Simulation summary

According to DFT-HSE06, tetragonal K₂BeGeTe₄ (I-4) (+3% (001) biaxial strain) has a calculated direct band gap of 2.037 eV.

When unstrained ZnS (β (cubic)) is measured, the band gap is 3.6 eV (direct). At the r²SCAN+D3(BJ)-ATM level, trigonal zinc sulfide (ZnS) (P3m1) (+2% (10-10) biaxial strain) shows a calculated electronic band gap of 2.5 eV.

According to DFT-r2SCAN, orthorhombic ordered In₀.₇₅Al₀.₂₅P₀.₇₅As₀.₂₅ (Amm2) (-2.4% (010) biaxial strain) has a volume per atom of 24 Å³/atom.

At the SOGGA level, YLuZnIn (I4/mmm) shows a mean density of states in a window of roughly ±0.4 eV centred on E_F of 0.624 states/eV per atom and a ΔH_mix relative to Y₂ZnIn (P4/mmm) and Lu₂ZnIn (P4/mmm) of 0.175 meV per atom.

At the vdW-DF-cx level, orthorhombic SrMnSnSb (Cmcm) (remark: doubtful: it includes the strain energy of another functional's geometry) shows an enthalpy of formation of -0.3 eV/atom.

At the MACE-MPA-0+D3(BJ) (machine-learned potential) level, monoclinic antimony sulfobromide (SbSBr) (C2/m) (at 8 GPa) shows a lowest ω_opt(Γ) (< 0 if imaginary) of 61.04 cm⁻¹.

At the MACE-MPA-0 (machine-learned potential) level, orthorhombic lead telluride (PbTe) (Pnma) (at the lattice parameters of TiTe) shows a frequency of the highest optical mode at Γ in the computed cell of 230.5 cm⁻¹.

According to DFT-r2SCAN, chalcopyrite BeGeN₂ (-0.8% (100) biaxial strain) has a volume per atom of 9 Å³/atom.

At the HSE06+D3(BJ) level, monoclinic Pt₃TeS₂Se₃ (Cm) (-1% uniaxial deformation along [010]) shows a mean density of states in a window of roughly ±0.2 eV centred on E_F of 0.118 states/eV per atom, a strain energy of 0.923 meV per atom and an applied uniaxial stress (σ > 0 for tension) of -1.526 GPa.

At the OFR2 level, anti-CdI2-type dititanium oxide shows a calculated electronic band gap of 0.0 eV.

At the DFT-PBEsol level, monoclinic ordered Ba₀.₅Ca₀.₅C₂N₂S₂ (C2) shows a S-wave velocity of the polycrystalline material of 1.978 km/s and a θ_D^el of 246.9 K.

According to PET-OMat-S (machine-learned potential), tetragonal LaZr₂Ni (P4/mmm) (remark: without LO-TO splitting) has a highest-frequency Γ mode without LO–TO splitting of 153 cm⁻¹.